DFT results

Calculations on V substituting for W in W2C (Pbcn) (1 in 16) with r2SCAN meta-GGA yield a density of electronic states g(E) within roughly 0.4 eV on either side of the Fermi level of 0.463 states/eV per atom.

With HSEsol, we obtain for an antimony atom occupying a tellurium lattice site (Sb_Te) (site 2 of 3) in HfZrSeTe3 (Cm) (site fraction 1/18) a density of electronic states g(E) within roughly 0.4 eV on either side of the Fermi level of 0.144 states/eV per atom.

With DFT-LDA, we obtain for TaNbPd6 (P-6m2) a density of electronic states g(E) within roughly 0.4 eV on either side of the Fermi level of 0.503 states/eV per atom.

Calculations on a strontium atom occupying a calcium lattice site (Sr_Ca) in Ca2Pd3Zn (R-3m) (site fraction 1/8) with r2SCAN meta-GGA yield a density of electronic states g(E) within roughly 0.4 eV on either side of the Fermi level of 0.326 states/eV per atom.